First-principles data

[LAK ΔSCF on r2SCAN geometries] am-InGaZnO4, O atom (neighbours Zn at 1.85 Å (which has 3 O), Ga at 1.92 Å (4 O), Zn at 2.14 Å (4 O), In at 2.41 Å (6 O); 1.92 Å from the defect) at an O vacancy (charge +2; the missing O was bonded to 1 Ga and 2 Zn; nearest metals Zn at 2.0 Å, Zn at 2.0 Å, Ga at 2.6 Å, Ga at 2.9 Å and In at 3.7 Å) (remark: not checked against measurements; a learned potential made the glass; includes a lasting rearrangement of the glass; without the cell's charged background, about 0.2 eV higher per unit of positive charge): core-level O 1s binding-energy shift (relative to its element's mean in the defect-free film) = 0.24 eV